With GFN1-xTB (tight binding), we obtain for 2H-tungsten diselenide in P6₃/mmc (+0.5% biaxial strain in the (0001) plane) an effective mass of electrons of 0.60 m0.